formula, system, functional, result
"antipolar orthorhombic (Pbca) HfO2 with Al on 6.25% of the cation sites and compensating vacancies on 1.56% of the O sites, with the dopants filling adjacent cation planes in turn, normal to the polar phase's c axis", "stress-free, Hf30Al2O63 cell", r²SCAN+rVV10, mean Bader charge of Al 2.59 e; mean Bader charge of Hf 2.73 e; mean Bader charge of O -1.38 e
"h-BN-like AlN with 8.33% La substitution on the cation sublattice, layers constrained to be planar", "clamped to the wurtzite phase's (0001) plane at +3% biaxial strain, one quasi-random Al44La4N48 cell", r²SCAN+rVV10, mean Bader charge of Al 2.51 e; mean Bader charge of La 1.77 e; mean Bader charge of N -2.45 e